First-principles data

With PET-MAD-S 1.6+D3(BJ) (machine-learned potential), we obtain for PtS6SnZr [P3m1, No. 156] (biaxially strained by +1% in the (0001) plane, cell otherwise fixed) a strain-induced change in total energy of 2.521 meV/atom and a half-trace of the in-plane stress tensor (compression negative) of 1.874 GPa.
Calculations on CaAg6Ge2 [P4/mmm] (-1% biaxial strain in the (001) plane) with PET-OMat-S (machine-learned potential) yield a strain-induced change in total energy of 0.598 meV/atom and a half-trace of the in-plane stress tensor (compression negative) of -0.527 GPa.
With GGA-PBEsol, we obtain for Mg3P2 [C2/m, No. 12] (ε_biax = -1.6% in the (001) plane) a strain-induced change in total energy of 4.143 meV/atom and a half-trace of the in-plane stress tensor (compression negative) of -2.135 GPa.
With GGA-PBEsol, we obtain for Ga6PAs5 [Cm] (-3% biaxial strain in the (010) plane, other dimensions held) a strain-induced change in total energy of 24.53 meV/atom and a half-trace of the in-plane stress tensor (compression negative) of -6.108 GPa.
With GGA-PBEsol, we obtain for Y4HfZr3O14 [R-3m] (-1.5% biaxial strain in the (0001) plane) a strain-induced change in total energy of 6.158 meV/atom and a half-trace of the in-plane stress tensor (compression negative) of -5.040 GPa.
With PET-MAD-S 1.6 (machine-learned potential), we obtain for HfNi4S4 [I-42m, No. 121] (ε_biax = +1% in the (110) plane) a strain-induced change in total energy of 1.399 meV/atom and a half-trace of the in-plane stress tensor (compression negative) of 1.389 GPa.
Calculations on Au5CuIn2 [Pmm2, No. 25] (ε_biax = -2% in the (010) plane) with r²SCAN yield a strain-induced change in total energy of 2.622 meV/atom and a half-trace of the in-plane stress tensor (compression negative) of -0.745 GPa.
Calculations on tetragonal O4SrW (ε_[110] = +3%, uniaxial) with optB88-vdW yield a strain-induced change in total energy of 4.018 meV/atom and a σ (uniaxial, tension positive) of 2.753 GPa.